Calculated properties

uncovered (0001) face of ruthenium, surface Ru atom (bonded to 9 Ru, and to O and C of the adsorbate; level with the adsorbate-free surface's top heavy atom; one of 3 alike) beside intact adsorbed W(CO)6, coverage 0.99 per nm² | r2SCAN ΔSCF on r2SCAN+rVV10 geometries (remark: its lab check passed, but had no case like this; at best metastable, as a reacted form is lower) | core-level Ru 3d5/2 binding energy (from the Fermi level, calibrated to one measured line) 279.87 eV | core-level Ru 3d5/2 binding-energy shift (relative to the substrate's own line) -0.12 eV | initial-state part of the Ru 3d5/2 shift (relative to the substrate's own line) -0.09 eV | final-state (screening) part of the Ru 3d5/2 shift (relative to the substrate's own line) -0.03 eV
pristine RuAl(110), surface Ru atom (bonded to 6 Al and 4 Ru, and to C and Al of the adsorbate; 0.2 Å above the adsorbate-free surface's top heavy atom) beside intact adsorbed AlEt3, coverage 1.00 per nm² | r2SCAN ΔSCF on r2SCAN+rVV10 geometries (remark: its lab check passed, but had no case like this; its calibration, in a metal, may not carry over) | core-level Ru 3d5/2 binding energy (from the Fermi level, calibrated to one measured line) 278.93 eV